Computed values

amorphous SiO2 surface with 4.1 fluorine atoms per square nanometer, band of the antisymmetric Si-F stretch of F bonded to Si (one mode per cell), supercell cross-section 1.5 nm² by r2SCAN+rVV10 (remark: not checked against measurements; one small patch, and a learned potential made the glass) => infrared intensity per cell for polarization perpendicular to the surface 100 km/mol
Cl-terminated Si(001)-(2×1), band of the Si-Cl stretch of Cl bonded to Si (one mode per cell) at the reacting site before the step SiCl2(g) + Cl* → SiCl3* (at a surface Si atom), supercell cross-section 2.4 nm² by DFT (PBEsol) (remark: not checked against measurements) => infrared intensity per cell for polarization perpendicular to the surface 11 km/mol
amorphous Si3N4 with 4.3 F and 4.3 NH per nm², band of the Si-F stretch of F bonded to Si (mixed with the Si-N stretch of NH bonded to two Si; motion of the slab's own bonds; the higher in wavenumber of 2 such; 2 modes per cell), supercell cross-section 1.2 nm² by DFT (PBEsol) (remark: not checked against measurements; one small patch, and a learned potential made the glass; rough, from few k-points) => per-cell infrared absorption intensity summed over x and y in the surface plane 520 km/mol